silicon dangling bond back-bonded to three nitrogen atoms near the interface of Si3N4 on polar GaN faces, 1.0 Å into the amorphous Si3N4 from interface 2, the N face, (000-1), of GaN against Si3N4, total charge 0, reaction: Si-H + H2O → Si-OH + H2; hybrid DFT (HSE06) (remark: one path at one site in one model; not checked against measurements); forward reaction barrier: 1.88 eV; back-reaction barrier, Eb,rev: 1.50 eV; ΔE = E_final − E_initial: 0.37 eV
InGaZnO4 (amorphous), 96 O atoms, defect-free, melt-quenched sample 4; HSE06 on r2SCAN geometries (remark: such values missed their lab check; a learned potential made the glass); all-site mean magnitude of C_Q (e²qQ/h) for ¹⁷O: 3.82 MHz; ¹⁷O QCC C_Q (mean magnitude over the 54 oxygen atoms coordinated to 3 metal centers): 4.83 MHz; ¹⁷O QCC C_Q (mean magnitude over the 42 oxygen atoms coordinated to 4 metal centers): 2.52 MHz
*BH2 → *BH + *H over Mo(110); r2SCAN+rVV10//rev-vdW-DF2 (remark: not checked against measurements); reaction energy for separately adsorbed reactants and products: 0.04 eV
single Cu atom on freestanding h-BN monolayer with a 21.8° tilt grain boundary of pentagon-heptagon (5-7) pairs containing N-N bonds, landing site when arriving from above; r2SCAN+rVV10 (remark: this method missed its lab check); vertical displacement from the sheet midplane, upward positive: 2.13 Å
amorphous mixed oxide of indium, gallium and zinc in the atomic proportions 2:1:2, O atom (bonded to 3 In and 1 Zn at 2.04 to 2.40 Å), defect-free, melt-quenched sample 4; HSE06 on r2SCAN geometries (remark: such values missed their lab check; a learned potential made the glass; the sign means little, as η is near 1); C_Q (e²qQ/h) of ¹⁷O: -3.55 MHz
scission of CHNH* into HCN* and H* on the (100) face of the δ phase of Ni2Si terminated by Ni (axes b < a < c); r2SCAN+rVV10//rev-vdW-DF2 (remark: the same calculation in rev-vdW-DF2 missed its lab check); forward barrier Ea,fwd, referenced to the adsorbed reactant: 1.44 eV
wurtzite AlN with Zn on 8.33% of the cation sites and Hf on 8.33% of the cation sites, (0001) film at +2% biaxial strain, one quasi-random Al40Zn4Hf4N48 cell; r2SCAN+rVV10; cell volume normalised by the number of cation sites: 22.20 Å^3; lattice constant ratio (c/a): 1.529; u_avg (wurtzite internal parameter): 0.3923; average in-plane normal stress, (σ1 + σ2)/2, tension positive: 7.8 GPa
hexagonal GaN, chlorine on the nitrogen site (Cl_N), charge state +2, free-carrier scattering neglected, directionally averaged; r2SCAN + T-matrix and Boltzmann transport (remark: this method missed its lab check on dopants that give free carriers; the defect's scattering is probably a little low); defect concentration for a 10% reduction in lattice thermal conductivity at 300 K: 6.5e+18 cm^-3; defect concentration for a 50% reduction in lattice thermal conductivity at 300 K: 1e+20 cm^-3
amorphous mixed oxide of indium, gallium and zinc in the atomic proportions 3:1:2, Zn atom (neighbours O at 1.92, 1.93, 2.01 and 2.07 Å; nearest metal Ga at 3.07 Å; 2.28 Å from the defect) at interstitial H (charge +1; as a hydroxyl; nearest metals Zn at 2.3 Å, Ga at 2.4 Å, Zn at 2.7 Å, In at 2.8 Å and Ga at 2.9 Å); r2SCAN ΔSCF (remark: not checked against measurements; a learned potential made the glass; without the cell's charged background, about 0.2 eV higher per unit of positive charge); Zn 2p core-level binding energy shift relative to the Zn average in the defect-free film: 0.48 eV
dried a-SiO2 substrate with strained Si exposed at the surface and free OH at 1.4 groups/nm², GeH4 adsorbed, surface cell area 1.45 nm²; transition-state theory on optB88-vdW//r2SCAN+rVV10 (remark: not checked against measurements; one patch of a glass that a learned potential made; the slab has a lower form); Arrhenius activation energy of molecular desorption at 250 °C: 0.30 eV; log10 of the molecular desorption rate constant in s⁻¹ at 150 °C: 10.4; log10 of the molecular desorption rate constant in s⁻¹ at 250 °C: 11.1; log10 of the molecular desorption rate constant in s⁻¹ at 350 °C: 11.6; log10 of the molecular desorption rate constant in s⁻¹ at 450 °C: 11.9
transition state of the gas-phase reaction HfCpCl3 + HOSiH2OSiH2OH → Hf(OSiH2OSiH2OH)Cl3 + CpH, singlet path, step 1 of 2; path: direct proton transfer from the second OH; second reactant: a molecular model of a pair of neighbouring silanols; surface modeled: silica; ωB97X-D3(BJ); d(Hf–O) for the bond formed by the reaction: 2.32 Å; Hf–O Mayer BO (bond made in the reaction): 0.35; d(H–C) for the bond formed by the reaction: 1.40 Å; H–C Mayer BO (bond made in the reaction): 0.48; d(H–O) for the bond formed by the reaction: 2.95 Å; H–O Mayer BO (bond made in the reaction): 0.00
dissociative electron ionisation of an isolated BH3(NH3) molecule into BH3⁺, neutral NH3 and 2 outgoing electrons; B2GP-PLYP-D3(BJ)//ωB97X-D3(BJ) (remark: not checked against measurements); thermodynamic threshold energy at 0 K: 12.94 eV
alpha-MoCl2; r2SCAN+rVV10//rev-vdW-DF2 (remark: not checked against measurements); enthalpy of formation at 298 K from solid Mo and Cl2 gas at 1 bar (harmonic approximation): -1.184 eV/atom
CN adsorbed on the W (110) facet; r2SCAN+rVV10//rev-vdW-DF2 (remark: the same calculation in rev-vdW-DF2 missed its lab check); formation energy relative to CH4(g), NH3(g) and H2(g): 0.26 eV
amorphous mixed oxide of indium, gallium and zinc in the atomic proportions 2:1:1, Zn atom (bonded to 5 O; 3.57 Å from the defect) at interstitial H (charge -1; as H on metal; nearest metals In at 1.8 Å, In at 2.3 Å, Zn at 2.4 Å, Zn at 3.0 Å and Zn at 3.1 Å); DFT (r2SCAN) (remark: not checked against measurements; a learned potential made the glass; usually not the lowest form at this charge; without the cell's charged background, about 0.2 eV higher per unit of positive charge; with the core hole its sign may differ); initial-state zinc 1s core-electron binding energy minus its mean value in the film without defects: -0.06 eV; initial-state Zn 1s core-level binding energy shift relative to the same atom in the defect-free structure: 0.04 eV
tetragonal WSi2 in I4/mmm, no. 139, isolated [110] nanowire with a diameter of 0.95 nm, made, 24 atoms/cell, cell formula W8Si16, 300 K, I ∥ wire axis; PBEsol + non-self-consistent spin-orbit coupling on rescaled r2SCAN geometries (remark: not checked against measurements; partly reconstructed from the ideal cut); ballistic Landauer conductance: 2.48 G₀; Sharvin conductance per unit area: 0.272 ×10¹⁵ S/m²; ballistic conductance per unit area normalised by its bulk value: 2.06; relative conductivity σ/σ_bulk (constant-τ approximation, same τ for both): 0.800
amorphous mixed oxide of indium, gallium and zinc in the atomic proportions 4:2:3, Zn atom (bonded to 4 O; 2.38 Å from the defect) at interstitial H (charge -1; as H on metal; nearest metals In at 1.8 Å, In at 2.2 Å, Zn at 2.4 Å, In at 2.5 Å and In at 3.1 Å); LAK on r2SCAN geometries (remark: such values missed their lab check; a learned potential made the glass; usually not the lowest form at this charge; the sign means little, as η is near 1); nuclear quadrupole coupling constant C_Q of ⁶⁷Zn: 20.5 MHz
bare rutile SnO2(110), etch step HF(g) → F (on 1 Sn) + H (on 1 O) (HF splitting its H-F bond, starting over Sn and O), 1.29 nm² cell; RPBE//r2SCAN+rVV10 (remark: not checked against measurements; sensitive to the slab's thickness); E(product) − E(separated reactants): -1.49 eV
zinc-blende SiGe in F-43m, Pd on Si's site, an ordered alloy, net spin 0 μB at charge 0 and 1 μB at charge -1; DD-r2SCAN (remark: the same atoms are lower as another defect; the spin is unsure; the carrier changes its orbital on the way; from an extrapolated curve; such barriers missed their lab check, and real ones can be far lower); classical electron capture barrier at charge 0 from the configuration coordinate diagram: 0.28 eV
amorphous mixed oxide of indium, gallium and zinc in the atomic proportions 1:3:6, O atom (neighbours Ga at 1.85 Å (which has 4 O), Zn at 1.97 Å (5 O), Zn at 1.99 Å (4 O), Zn at 2.19 Å (5 O); 2.39 Å from the defect) at interstitial H (charge 0; as H on metal; nearest metals Zn at 1.8 Å, Zn at 2.4 Å, Ga at 2.7 Å, Ga at 2.8 Å and In at 3.3 Å); HSE06 on r2SCAN geometries (remark: a learned potential made the glass; the structure isn't a minimum in HSE06; this form is never the stable one in HSE06); site-projected s spin magnetisation (PAW sphere): 0.006 electrons; p-orbital spin population in the atom's PAW sphere: 0.089 electrons
amorphous gallium-zinc oxide (1:2 Ga:Zn), O atom (bonded to 2 Ga and 2 Zn; to 2 Ga and 1 Zn without the defect; 2.92 Å from the defect) at an O vacancy (charge +2; the missing O was bonded to 1 Ga and 2 Zn; nearest metals Zn at 2.1 Å, Ga at 2.5 Å, Zn at 2.5 Å, Ga at 2.6 Å and Ga at 3.7 Å); HSE06 on r2SCAN geometries (remark: such values missed their lab check; a learned potential made the glass); C_Q (e²qQ/h) of ¹⁷O: -3.98 MHz
gaseous GaH(NH2)2⁻, doublet, anion of: diamidohydridogallium; ωB97X-D3(BJ) (remark: the ion is at best metastable); ZPE: 1.509 eV; lowest harmonic vibrational wavenumber: 81 cm-1; highest vibrational frequency in the harmonic approximation: 3603 cm-1
Ir80O20 in the amorphous state, melt-quenched, static structure; PBEsol + Kubo-Greenwood (remark: the same calculation in r2SCAN missed its lab check on glasses; its elements have begun to separate, so it may depend on the cell's size; a learned potential made the glass); residual resistivity: 117 micro-ohm cm
gaseous Ru(CO)4(N2), name: tetracarbonyl(dinitrogen)ruthenium; ωB97X-D3(BJ); ZPE: 1.125 eV